First-principles data

Formula; System; Theory; Result
transition state in the aqueous cleavage of the Ge-Ge bond of GeH2(GeH3)-GeH3 (a cluster model of germanium) by two HF; "3 further explicit waters, etchant at 1 mol/L, its parts already together, direct path with no adduct; at this point: Ge-F forms, Ge-Ge breaks and 5 H transfers"; B3LYP-D4/C-PCM; "Ge-Ge distance (bond to the leaving group) 3.442 Å; magnitude of the imaginary frequency 395 cm-1; Ge-F distance (forming bond) 1.867 Å; angle between the forming bond and the bond to the leaving group 167 degrees"
first intermediate in the aqueous cleavage of the Ge-Ge bond of GeH(OH)2-GeH3 (a cluster model of germanium) by HF; "3 further explicit waters, etchant at 1 mol/L, associative path; at this point: adduct"; B3LYP-D4/C-PCM; "Ge-Ge distance (bond to the leaving group) 2.434 Å; Ge-F distance (new bond) 1.994 Å; angle between the new bond and the bond to the leaving group 89 degrees"
second transition state in the aqueous cleavage of the Ge-Ge bond of Ge(GeH3)2F-GeH3 (a cluster model of germanium) by HF2⁻; "3 further explicit waters, etchant at 1 mol/L, associative path; at this point: Ge-F forms, Ge-Ge breaks and H transfer"; B3LYP-D4/C-PCM; "Ge-Ge distance (bond to the leaving group) 3.537 Å; magnitude of the imaginary frequency 32 cm-1; Ge-F distance (forming bond) 2.938 Å; angle between the forming bond and the bond to the leaving group 95 degrees"
the transition state in the aqueous cleavage of the Ge-Ge bond of GeH2(GeH3)-GeH3 (a cluster model of germanium) by acid hydrolysis with H3O⁺; "3 further explicit waters, etchant at 1 mol/L, direct path with no adduct; at this point: Ge-O forms, Ge-Ge breaks and 2 H transfers"; B3LYP-D4/C-PCM; "Ge-Ge distance (bond to the leaving group) 3.009 Å; magnitude of the imaginary frequency 1337 cm-1; Ge-O distance (forming bond) 2.100 Å; angle between the forming bond and the bond to the leaving group 169 degrees"
GeH2(GeH3)-GeH3(aq); before any attack on the bond shown by the dash; B3LYP-D4/C-PCM; Ge-Ge distance (bond to the leaving group) 2.437 Å
the first intermediate in the aqueous cleavage of the Ge-Ge bond of Ge(GeH3)(OH)2-GeH3 (a cluster model of germanium) by HF with HCl; "3 further explicit waters, etchant at 1 mol/L, its parts already together, associative path; at this point: adduct"; B3LYP-D4/C-PCM; "Ge-Ge distance (bond to the leaving group) 2.446 Å; Ge-F distance (new bond) 1.872 Å; angle between the new bond and the bond to the leaving group 100 degrees"
second intermediate in the aqueous cleavage of the Ge-Ge bond of GeH(OH)2-GeH3 (a cluster model of germanium) by F⁻; "3 further explicit waters, etchant at 1 mol/L, associative path; at this point: with the bond broken and a new group on the center"; B3LYP-D4/C-PCM; "Ge-Ge distance (bond to the leaving group) 4.331 Å; Ge-F distance (new bond) 1.796 Å; angle between the new bond and the bond to the leaving group 123 degrees"
the second intermediate in the aqueous cleavage of the Ge-Ge bond of Ge(SiH3)2(OH)-GeH3 (a cluster model of SiGe) by OH⁻; "3 further explicit waters, etchant at 1 mol/L, associative path; at this point: with the bond broken and a new group on the center"; B3LYP-D4/C-PCM; Ge-Ge distance (bond to the leaving group) 4.196 Å
the second intermediate in the aqueous cleavage of the Ge-Ge bond of Ge(GeH3)(OH)2-GeH3 (a cluster model of germanium) by HF with HCl; "3 further explicit waters, etchant at 1 mol/L, its parts already together, associative path; at this point: with the bond broken and a new group on the center"; B3LYP-D4/C-PCM; "Ge-Ge distance (bond to the leaving group) 4.123 Å; Ge-F distance (new bond) 1.782 Å; angle between the new bond and the bond to the leaving group 159 degrees"
second transition state in the aqueous cleavage of the Ge-Ge bond of Ge(OGeH3)3-GeH3 (a cluster model of germanium under its native oxide) by water; "3 further explicit waters, in pure water, associative path; at this point: Ge-Ge breaks"; B3LYP-D4/C-PCM; "Ge-Ge distance (bond to the leaving group) 3.325 Å; magnitude of the imaginary frequency 94 cm-1"
the second intermediate in the aqueous cleavage of the Ge-Ge bond of Ge(GeH3)2F-GeH3 (a cluster model of germanium) by HF2⁻; "3 further explicit waters, etchant at 1 mol/L, associative path; at this point: with the bond broken and a new group on the center"; B3LYP-D4/C-PCM; Ge-Ge distance (bond to the leaving group) 4.247 Å
first transition state in the aqueous cleavage of the Ge-Ge bond of Ge(SiH3)2(OH)-GeH3 (a cluster model of SiGe) by OH⁻; "3 further explicit waters, etchant at 1 mol/L, associative path; at this point: Ge-O forms and H transfer"; B3LYP-D4/C-PCM; "Ge-Ge distance (bond to the leaving group) 2.439 Å; magnitude of the imaginary frequency 760 cm-1; Ge-O distance (forming bond) 2.739 Å; angle between the forming bond and the bond to the leaving group 81 degrees"
the third transition state in the aqueous cleavage of the Ge-Ge bond of Ge(GeH3)(SiH3)(OH)-GeH3 (a cluster model of SiGe) by OH⁻; "3 further explicit waters, etchant at 1 mol/L, associative path; at this point: H transfer"; B3LYP-D4/C-PCM; "Ge-Ge distance (bond to the leaving group) 4.141 Å; magnitude of the imaginary frequency 1338 cm-1"
the third transition state in the aqueous cleavage of the Ge-Ge bond of Ge(GeH3)2(OH)-GeH3 (a cluster model of germanium) by OH⁻; "3 further explicit waters, etchant at 1 mol/L, associative path; at this point: H transfer"; B3LYP-D4/C-PCM; "Ge-Ge distance (bond to the leaving group) 4.139 Å; magnitude of the imaginary frequency 1344 cm-1"
first intermediate in the aqueous cleavage of the Ge-Ge bond of Ge(GeH3)(OH)2-GeH3 (a cluster model of germanium) by OH⁻ with N(CH3)4⁺; "3 further explicit waters, etchant at 1 mol/L, its parts already together, associative path; at this point: adduct"; B3LYP-D4/C-PCM; Ge-Ge distance (bond to the leaving group) 2.451 Å
second transition state in the aqueous cleavage of the Ge-Ge bond of GeH(OH)2-GeH3 (a cluster model of germanium) by F⁻; "3 further explicit waters, etchant at 1 mol/L, associative path; at this point: Ge-Ge breaks"; B3LYP-D4/C-PCM; "Ge-Ge distance (bond to the leaving group) 3.394 Å; magnitude of the imaginary frequency 71 cm-1"
transition state in the aqueous oxidation of the Ge-Ge bond of Ge(SiH3)2(OH)-GeH3 (a cluster model of SiGe) by peracetic acid; "3 further explicit waters, etchant at 1 mol/L, one-step oxidation; at this point: 3 Ge-O bonds form, Ge-Ge breaks and O-O breaks"; B3LYP-D4/C-PCM; "Ge-Ge distance (bond to the leaving group) 2.611 Å; magnitude of the imaginary frequency 528 cm-1"
the intermediate in the aqueous cleavage of the Ge-Ge bond of GeH2(OH)-GeH3 (a cluster model of germanium) by water; "3 further explicit waters, in pure water, direct path with no adduct; at this point: with the bond broken and a new group on the center"; B3LYP-D4/C-PCM; Ge-Ge distance (bond to the leaving group) 4.237 Å
second transition state in the aqueous oxidation of the Ge-Ge bond of GeF3-GeH3 (a cluster model of germanium) by HO2⁻; "3 further explicit waters, etchant at 1 mol/L, multistep oxidation; at this point: Ge-O forms"; B3LYP-D4/C-PCM; "Ge-Ge distance (bond to the leaving group) 2.447 Å; magnitude of the imaginary frequency 56 cm-1; Ge-O distance (forming bond) 2.808 Å; angle between the forming bond and the bond to the leaving group 77 degrees"
transition state in the aqueous cleavage of the Ge-Ge bond of GeH(GeH3)2-GeH3 (a cluster model of germanium) by HF; "3 further explicit waters, etchant at 1 mol/L, direct path with no adduct; at this point: Ge-F forms, Ge-Ge breaks and 4 H transfers"; B3LYP-D4/C-PCM; "Ge-Ge distance (bond to the leaving group) 3.541 Å; magnitude of the imaginary frequency 207 cm-1; Ge-F distance (forming bond) 1.869 Å; angle between the forming bond and the bond to the leaving group 175 degrees"
first transition state in the aqueous cleavage of the Ge-Ge bond of Ge(GeH3)2(OH)-GeH3 (a cluster model of germanium) by OH⁻; "3 further explicit waters, etchant at 1 mol/L, associative path; at this point: Ge-O forms and H transfer"; B3LYP-D4/C-PCM; "Ge-Ge distance (bond to the leaving group) 2.434 Å; magnitude of the imaginary frequency 861 cm-1; Ge-O distance (forming bond) 2.787 Å; angle between the forming bond and the bond to the leaving group 77 degrees"
the first intermediate in the aqueous cleavage of the Ge-Ge bond of Ge(GeH3)(OH)2-GeH3 (a cluster model of germanium) by H3PO4; "3 further explicit waters, etchant at 1 mol/L, associative path; at this point: adduct"; B3LYP-D4/C-PCM; Ge-Ge distance (bond to the leaving group) 2.492 Å
second transition state in the aqueous oxidation of the Ge-Ge bond of GeH(GeH3)F-GeH3 (a cluster model of germanium) by peracetic acid; "3 further explicit waters, etchant at 1 mol/L, multistep oxidation; at this point: Ge-O forms, Ge-Ge breaks and O-O breaks"; B3LYP-D4/C-PCM; "Ge-Ge distance (bond to the leaving group) 2.586 Å; magnitude of the imaginary frequency 466 cm-1"
second intermediate in the aqueous oxidation of the Ge-Ge bond of GeH(GeH3)(OH)-GeH3 (a cluster model of germanium) by peracetic acid; "3 further explicit waters, etchant at 1 mol/L, multistep oxidation; at this point: adduct"; B3LYP-D4/C-PCM; Ge-Ge distance (bond to the leaving group) 2.438 Å
the first intermediate in the aqueous cleavage of the Ge-Ge bond of GeH2F-GeH3 (a cluster model of germanium) by water; "3 further explicit waters, in pure water, associative path; at this point: adduct"; B3LYP-D4/C-PCM; "Ge-Ge distance (bond to the leaving group) 2.436 Å; Ge-O distance (new bond) 2.082 Å; angle between the new bond and the bond to the leaving group 89 degrees"
third transition state in the aqueous cleavage of the Ge-Ge bond of GeF3-GeH3 (a cluster model of germanium) by water; "3 further explicit waters, in pure water, associative path; at this point: Ge-Ge breaks and 2 H transfers"; B3LYP-D4/C-PCM; "Ge-Ge distance (bond to the leaving group) 3.564 Å; magnitude of the imaginary frequency 122 cm-1"
third transition state in the aqueous cleavage of the Ge-Ge bond of GeHF2-GeH3 (a cluster model of germanium) by HF2⁻; "3 further explicit waters, etchant at 1 mol/L, associative path; at this point: Ge-Ge breaks"; B3LYP-D4/C-PCM; "Ge-Ge distance (bond to the leaving group) 3.271 Å; magnitude of the imaginary frequency 112 cm-1"
first intermediate in the aqueous cleavage of the Ge-Ge bond of Ge(OH)3-GeH3 (a cluster model of germanium) by OH⁻; "3 further explicit waters, etchant at 1 mol/L, associative path; at this point: adduct"; B3LYP-D4/C-PCM; Ge-Ge distance (bond to the leaving group) 2.445 Å
first intermediate in the aqueous cleavage of the Ge-Ge bond of GeH2(OH)-GeH3 (a cluster model of germanium) by F⁻; "3 further explicit waters, etchant at 1 mol/L, associative path; at this point: adduct"; B3LYP-D4/C-PCM; "Ge-Ge distance (bond to the leaving group) 2.435 Å; Ge-F distance (new bond) 2.134 Å; angle between the new bond and the bond to the leaving group 85 degrees"
GeH(OH)2-GeH3(aq); before any attack on the bond shown by the dash; B3LYP-D4/C-PCM; Ge-Ge distance (bond to the leaving group) 2.439 Å
the transition state in the aqueous oxidation of the Ge-Ge bond of GeH3-GeH3 (a cluster model of germanium) by H2O2; "3 further explicit waters, etchant at 1 mol/L, one-step oxidation; at this point: 2 Ge-O bonds form, Ge-Ge breaks, O-O breaks and 4 H transfers"; B3LYP-D4/C-PCM; "Ge-Ge distance (bond to the leaving group) 2.642 Å; magnitude of the imaginary frequency 561 cm-1; Ge-O distance (forming bond) 2.332 Å; angle between the forming bond and the bond to the leaving group 55 degrees"
transition state in the aqueous oxidation of the Ge-Ge bond of GeH3-GeH3 (a cluster model of germanium) by peracetic acid; "3 further explicit waters, etchant at 1 mol/L, one-step oxidation; at this point: 2 Ge-O bonds form, Ge-Ge breaks and O-O breaks"; B3LYP-D4/C-PCM; "Ge-Ge distance (bond to the leaving group) 2.600 Å; magnitude of the imaginary frequency 542 cm-1; Ge-O distance (forming bond) 2.416 Å; angle between the forming bond and the bond to the leaving group 56 degrees"